{"compound": "W(CO)6 adsorbed on a free monolayer of MoS2", "system": "coverage 0.72 per nm², intact", "method": "r2SCAN+rVV10", "shortest nonbonded O···S distance between adsorbate O and surface S [Å]": 3.39}